Simulation summary

HSE06 gives the (110) face of MgRu₂Sc₃ in P4/mmm, No. 123 (9.1 Å thin film) (remark: doubtful: it includes the strain energy of another functional's geometry) a surface energy of 1.8 J m-2.
HSE06 gives the (10-10) face of GaLa₆Sb₂ in P-62m, No. 189 (22.1 Å thin film) (remark: doubtful: it includes the strain energy of another functional's geometry) a surface energy of 0.7 J m-2.
HSE06 predicts that the (10-10) face of Po (polonium) in R-3m, No. 166 (9.6 Å thin film) (remark: doubtful: it includes the strain energy of another functional's geometry) has a surface energy of 0.4 J m-2.
r2SCAN gives the (110) face of AgBiSr in F-43m, No. 216 (10.0 Å thin film) a surface energy of 0.6 J m-2.
HSE06 gives the (110) face of CuRh₄ in I4/m, No. 87 (12.6 Å thin film) (remark: doubtful: it includes the strain energy of another functional's geometry) a surface energy of 2.6 J m-2.
rMS-RPBEl gives the (110) face of AlCY in Cmcm, No. 63 (9.7 Å thin film) (remark: doubtful: it includes the strain energy of another functional's geometry) a surface energy of 2.0 J m-2.
MEAM (force field) gives the (010) face of Ag₅Cu in Cm, No. 8 (7.1 Å thin film) a surface energy of 0.9 J m-2.
MACE-MPA-0 (machine-learned potential) predicts that the (311) surface of L12 Pt3In in Pm-3m (3.6 Å film) has a surface energy of 1.4 J m-2.
HSE06 predicts that the (11-20) surface of RuIrNi2Al4 in R-3m (10.4 Å film) (remark: doubtful: it includes the strain energy of another functional's geometry) has a surface energy of 1.8 J m-2.
PBEsol gives the (010) face of GaIn₂P₂Sb in Imm2, No. 44 (12.5 Å thin film) a surface energy of 0.7 J m-2.
TM predicts that the (100) face of Ga₂InSn in P4/nmm, No. 129 (7.4 Å thin film) (remark: doubtful: it includes the strain energy of another functional's geometry) has a surface energy of 0.5 J m-2.
r2SCAN predicts that the (10-10) face of GeNi₃Ta₂ in P6₃/mmc, No. 194 (12.6 Å thin film) has a surface energy of 2.8 J m-2.
PBEsol+D3(BJ) predicts that the (010) face of Cd₄MgSe₂Te₃ in Cm, No. 8 (6.7 Å thin film) (remark: doubtful: it includes the strain energy of another functional's geometry) has a surface energy of 0.6 J m-2.
r2SCAN predicts that the (11-20) surface of UCu2P2 in P-3m1 (5.8 Å film) (remark: doubtful: the cell isn't fully relaxed) has a surface energy of 1.3 J m-2.
HSE06 predicts that the (10-10) face of Ba₆NiPt in P-31c, No. 163 (13.2 Å thin film) (remark: doubtful: it includes the strain energy of another functional's geometry) has a surface energy of 0.4 J m-2.
r2SCAN gives the (001) surface of Y2CuTe in Cmcm (8.7 Å film) a surface energy of 1.0 J m-2.
PBEsol gives the (11-20) face of CrN₂W in R3m, No. 160 (4.3 Å thin film) (remark: not the ground state) a surface energy of 2.3 J m-2.
PBEsol predicts that the (100) face of Sb₂SnZn₂ in I4cm, No. 108 (16.6 Å thin film) has a surface energy of 0.5 J m-2.
N12 predicts that the (110) face of CrF₈Sc₂ in C2/m, No. 12 (10.2 Å thin film) (remark: doubtful: it includes the strain energy of another functional's geometry) has a surface energy of 0.5 J m-2.
r²SCAN+SOC predicts that the (010) surface of Y4CuIn in P21/m (7.0 Å film) (remark: doubtful: it includes the strain energy of another functional's geometry) has a surface energy of 1.1 J m-2.
r2SCAN predicts that the (100) face of Nb₄Ru in C2/m, No. 12 (12.9 Å thin film) has a surface energy of 3.0 J m-2.
HISS gives the (101) surface of BaBiS2F in P4/nmm (11.8 Å film) (remark: doubtful: it includes the strain energy of another functional's geometry) a surface energy of 0.5 J m-2.
PET-OMAD-S (machine-learned potential) predicts that the (10-10) surface of Mg6La2Ge3 in P-62m (21.3 Å film) has a surface energy of 0.8 J m-2.
r2SCAN predicts that the (100) face of LaVO₄ (lanthanum orthovanadate) in P4/nbm, No. 125 (11.5 Å thin film) has a surface energy of 0.5 J m-2.
MACE-MPA-0 (machine-learned potential) predicts that the (101) face of O₂SbSm₂ in I4/mmm, No. 139 (3.7 Å thin film) has a surface energy of 0.7 J m-2.
HISS gives the (100) face of ClLaSe in Pnma, No. 62 (18.8 Å thin film) (remark: doubtful: it includes the strain energy of another functional's geometry) a surface energy of 0.7 J m-2.
HSE06 predicts that the (110) face of AuLa₃S₆ in P-1, No. 2 (14.2 Å thin film) (remark: doubtful: the cells may differ in a second way, such as a distortion that only some of them made, so their differences needn't come from the stated change) has a surface energy of 0.5 J m-2.
EAM (force field) predicts that the (100) face of Fe₂Ni₂Pd in P4/mbm, No. 127 (13.5 Å thin film) has a surface energy of 1.4 J m-2.
r²SCAN+SOC predicts that the (110) face of SbSc₂Te in P4/mmm, No. 123 (8.7 Å thin film) (remark: doubtful: it includes the strain energy of another functional's geometry) has a surface energy of 0.5 J m-2.
PET-MAD-S 1.6 (machine-learned potential) gives the (010) face of InPd₄Sb₃ in Imm2, No. 44 (11.2 Å thin film) a surface energy of 1.0 J m-2.
PBEsol predicts that the (100) face of C₂Ge₃Si₃Sn₂ in I-4m2, No. 119 (3.7 Å thin film) (remark: doubtful: the cells may differ in a second way, such as a distortion that only some of them made, so their differences needn't come from the stated change) has a surface energy of 0.8 J m-2.
r2SCAN predicts that the (110) surface of Y3PdCu2 in P4/mmm (4.9 Å film) has a surface energy of 1.1 J m-2.